First-principles data

crystal & system & theory & remark & change in the same atom's Hf 4f binding energy on introducing the defect [eV] \\
\hline
amorphous SiO$_{2}$ with a monoclinic HfO$_{2}$(001) overlayer & Hf atom (bonded to 1 H at 1.99 Å and 7 O at 2.07 to 2.39 Å; bonded to the added H; 4.2 Å into the monoclinic HfO2 from the interface) at interstitial H (charge -1; 4.5 Å into the monoclinic HfO2 from the interface) in a stack & r2SCAN ΔSCF on HSE06 geometries & atoms' shifts narrowly missed their lab check; one small model of the interface; the frozen core made Hf's shifts 21% too large in test molecules & -0.51 \\